Computed values

Boltzmann equation in r2SCAN+U gives MgFeGe2O6 (C2/c) (temperature: 300) (remark: without scattering by spins) a r2SCAN+U direction-averaged lattice thermal conductivity κL at room temperature of 8.82 W/mK, a lattice thermal conductivity along the least conductive direction at room temperature (BTE, r2SCAN+U) of 6.85 W/mK and a ratio of maximum to minimum directional lattice thermal conductivity at room temperature from the Boltzmann transport equation with r2SCAN+U of 1.81.
Boltzmann equation in r2SCAN+U gives double perovskite Sr2FeSbO6 (P2_1/c) (temperature: 300) (remark: without scattering by spins) a r2SCAN+U direction-averaged lattice thermal conductivity κL at room temperature of 2.96 W/mK, a lattice thermal conductivity along the least conductive direction at room temperature (BTE, r2SCAN+U) of 2.55 W/mK and a ratio of maximum to minimum directional lattice thermal conductivity at room temperature from the Boltzmann transport equation with r2SCAN+U of 1.32.